Calculated properties

Crystal & System & Method & ECN of Ce & Average bond length l$_{av}$ of Ce [Å] & ECN of Hf & Average bond length l$_{av}$ of Hf [Å] & ECN of O & Average bond length l$_{av}$ of O [Å] \\
\hline
HfO$_{2}$:Ce (Pca2₁, Ce on 6.25% of cation sites) & Hf$_{30}$Ce$_{2}$O$_{64}$ SQS supercell, one configuration, matched to the polar phase's (111) plane at 0% biaxial strain, own lowest-energy orientation & r2SCAN+rVV10 & 6.7 & 2.261 & 6.8 & 2.135 & 3.4 & 2.139 \\